| Compound | Space group | Method | Result | lab value |
|---|---|---|---|---|
| rhombohedral In2Sn3S3Te3 | R3m, no. 160 | r²SCAN+rVV10 | density ρ 5.793 g cm⁻³; mean nearest-neighbour distance 2.791 Å; lattice parameter a 4.119 Å; lattice parameter c 62.31 Å; average distance from the Sn site to its 3 nearest neighbors 2.760 Å | - |
| tetragonal Y6Ir4AgAu | I4/mmm, no. 139 | DFT (PBEsol) | density ρ 10.85 g cm⁻³; mean nearest-neighbour distance 2.944 Å; lattice parameter a 4.807 Å; lattice parameter c 21.29 Å; average distance from the Ir site to its 14 nearest neighbors 3.152 Å | - |
| tetragonal W6PtCu | P4/mmm, no. 123 | r2SCAN meta-GGA | density ρ 18.51 g cm⁻³; mean nearest-neighbour distance 2.760 Å; lattice parameter a 3.945 Å; lattice parameter c 7.849 Å; average distance from the Cu site to its 12 nearest neighbors 2.763 Å | - |
| tetragonal MoCu2Al | P4/mmm, no. 123 | r2SCAN meta-GGA | density ρ 7.942 g cm⁻³; mean nearest-neighbour distance 2.548 Å; lattice parameter a 2.771 Å; lattice parameter c 6.806 Å; average distance from the Mo site to its 12 nearest neighbors 2.722 Å | - |
| hexagonal tantalum(IV) telluride (TaTe2) | P-6m2, no. 187 | r²SCAN+D3(BJ) | density ρ 8.970 g cm⁻³; mean nearest-neighbour distance 2.791 Å; lattice parameter a 3.691 Å; lattice parameter c 27.37 Å; average distance from the Te site to its 3 nearest neighbors 2.792 Å | TaTe2 (C2/m): density 9.4 g/cm³ |
| tetragonal FePtGa2 | P4/mmm, no. 123 | DFT (PBEsol) | density ρ 12.32 g cm⁻³; mean nearest-neighbour distance 2.587 Å; lattice parameter a 4.016 Å; lattice parameter c 3.263 Å; average distance from the Pt site to its 8 nearest neighbors 2.587 Å | - |
| rhombohedral SrAl2ZrO6 | R32, no. 155 | r2SCAN meta-GGA | density ρ 5.343 g cm⁻³; mean nearest-neighbour distance 1.958 Å; lattice parameter a 5.262 Å; lattice parameter c 12.78 Å; average distance from the Sr site to its 12 nearest neighbors 2.653 Å | - |
| ScTiIr2 | P4/mmm | DFT (PBEsol) | density ρ 12.79 g cm⁻³; mean nearest-neighbour distance 2.689 Å; lattice parameter a 3.009 Å; lattice parameter c 6.841 Å; average distance from the Ir site to its 13 nearest neighbors 2.849 Å | - |
| cubic NaLuCo4O8 | F-43m, no. 216 | r2SCAN meta-GGA | density ρ 6.448 g cm⁻³; mean nearest-neighbour distance 1.946 Å; lattice parameter a 8.333 Å; average distance from the Lu site to its 4 nearest neighbors 2.071 Å | - |
| tetragonal Ta2V2HfCr7Mo4 | I-42m, no. 121 | r2SCAN meta-GGA | density ρ 10.26 g cm⁻³; mean nearest-neighbour distance 2.602 Å; lattice parameter a 6.079 Å; lattice parameter c 12.18 Å; average distance from the Hf site to its 8 nearest neighbors 2.676 Å | - |
| cubic Ru3Si | Fm-3m, no. 225 | r2SCAN meta-GGA | density ρ 10.15 g cm⁻³; mean nearest-neighbour distance 2.601 Å; lattice parameter a 6.006 Å; average distance from the Ru site to its 8 nearest neighbors 2.601 Å | - |
| trigonal Sc2TiAs3 | P-3m1, no. 164 | r2SCAN meta-GGA | density ρ 5.181 g cm⁻³; mean nearest-neighbour distance 2.669 Å; lattice parameter a 3.790 Å; lattice parameter c 9.338 Å; average distance from the As site to its 6 nearest neighbors 2.686 Å | - |
| orthorhombic AgAu2In | Cmc21, no. 36 | DFT (PBEsol) | density ρ 14.07 g cm⁻³; mean nearest-neighbour distance 2.807 Å; lattice parameter a 2.961 Å; lattice constant b 10.63 Å; lattice parameter c 9.248 Å; average distance from the In site to its 13 nearest neighbors 3.016 Å | - |
| rhombohedral SrBiSbB2O7 | R3, no. 146 | HSE06 hybrid DFT | density ρ 5.713 g cm⁻³; mean nearest-neighbour distance 1.655 Å; lattice parameter a 5.027 Å; lattice parameter c 21.99 Å; average distance from the Sr site to its 6 nearest neighbors 2.592 Å | - |
| orthorhombic SrNi3O4 | Cmmm, no. 65 | r2SCAN meta-GGA | density ρ 5.245 g cm⁻³; mean nearest-neighbour distance 1.959 Å; lattice parameter a 5.342 Å; lattice constant b 10.74 Å; lattice parameter c 3.615 Å; average distance from the Ni site to its 4 nearest neighbors 1.875 Å | - |
| WPtS3Te | P3m1 | r²SCAN+rVV10 | density ρ 8.063 g cm⁻³; mean nearest-neighbour distance 2.470 Å; lattice parameter a 3.500 Å; lattice parameter c 11.70 Å; average distance from the W site to its 6 nearest neighbors 2.463 Å | - |